DFT results

| Compound | System | Method | Remark | log10(R_Mo(110)/R_Si$_{3}$N$_{4}$) for uptake at 250 °C | log10(R_Mo(110)/R_Si$_{3}$N$_{4}$) for uptake at 400 °C | log10(R_Mo(110)/R_Si$_{3}$N$_{4}$) for uptake at 550 °C |
|---|---|---|---|---|---|---|
| bare Mo(110) versus amorphous Si$_{3}$N$_{4}$ with surface densities of 4.3 nm⁻² NH$_{2}$ and 4.3 nm⁻² NH | initial uptake of MoCl5 after the inhibitor C6H6 (100 Pa; a full layer wherever it stays), under 10 Pa of precursor | transition-state theory on r2SCAN+rVV10 (no better than guessing on published processes) | this method missed its lab check on sticking probabilities; first steps on ideal surfaces, not a film's selectivity; one patch of a glass that a learned potential made; the slab has a lower form; this approach missed its lab check on selectivity; uptake on Mo(110) may be too high; uptake on Si3N4 may be too high | 0.0 | 0.1 | 0.5 |